DFT results

YZrIr₂Al (I4̄m2)
functional: HSEsol+SOC
density of electronic states g(E) within roughly 0.2 eV on either side of the Fermi level: 0.492 states/eV per atom

Ge₄C (R3m), +3% biaxial strain in the (0001) plane, other dimensions held
functional: r²SCAN+SOC
density of electronic states g(E) within roughly 0.2 eV on either side of the Fermi level: 0.091 states/eV per atom
total energy per atom referenced to zero strain: 20.60 meV per atom
half-trace of the in-plane stress tensor (compression negative): 5.580 GPa

V₃Mo₅ (P4/mmm)
functional: DFT-LDA
density of electronic states g(E) within roughly 0.2 eV on either side of the Fermi level: 0.577 states/eV per atom

MgYIr₂Ga₂ (P3̄m1)
functional: GGA-PBEsol
density of electronic states g(E) within roughly 0.2 eV on either side of the Fermi level: 0.298 states/eV per atom
Hill shear modulus: 58.39 GPa
modulus of elasticity (Hill average): 150.5 GPa
elastic stiffness c11: 247.6 GPa
elastic stiffness c12: 105.9 GPa
elastic stiffness c13: 74.47 GPa

Zr2O (P-31m)
functional: GGA-PBEsol
density of electronic states g(E) within roughly 0.2 eV on either side of the Fermi level: 0.474 states/eV per atom

CrMn2Ni (P4/mmm)
functional: r2SCAN meta-GGA
remark: doubtful
density of electronic states g(E) within roughly 0.2 eV on either side of the Fermi level: 0.515 states/eV per atom
avg. Fermi velocity vF: 3.699 10⁵ m/s
spin polarisation in the vicinity of the Fermi level: -15.24 %
largest local spin magnetic moment μ_spin: 3.770 Bohr magnetons

RhIn₂ (Cmc2₁), +3% uniaxial strain along [001], other dimensions held
functional: HSE06 hybrid DFT
density of electronic states g(E) within roughly 0.2 eV on either side of the Fermi level: 0.273 states/eV per atom
total energy per atom referenced to zero strain: 8.214 meV per atom
uniaxial stress (tension positive): 3.880 GPa

MgSc₄C₂S (P6̄m2)
functional: GGA-PBEsol
density of electronic states g(E) within roughly 0.2 eV on either side of the Fermi level: 0.553 states/eV per atom

AgAl (P4₂/mmc)
functional: r2SCAN meta-GGA
density of electronic states g(E) within roughly 0.2 eV on either side of the Fermi level: 0.295 states/eV per atom

HfV₃Ru₄ (P4/mmm)
functional: HSE06 hybrid DFT
density of electronic states g(E) within roughly 0.2 eV on either side of the Fermi level: 0.326 states/eV per atom
spin polarisation in the vicinity of the Fermi level: 56.77 %
largest local spin magnetic moment μ_spin: 2.094 Bohr magnetons

HgSnSbBi (R3m)
functional: HSE06 hybrid DFT
density of electronic states g(E) within roughly 0.2 eV on either side of the Fermi level: 0.250 states/eV per atom
avg. Fermi velocity vF: 5.657 10⁵ m/s

TiCoAl5 (P4/mmm)
functional: WC
density of electronic states g(E) within roughly 0.2 eV on either side of the Fermi level: 0.398 states/eV per atom